Sn2SiGeSe8, sheet
functional: RPBE+D3
remark: doubtful: it includes the strain energy of another functional's geometry
mixing energy relative to isostructural SnGeSe4 and SnSiSe4 sheets: -0.045 meV atom⁻¹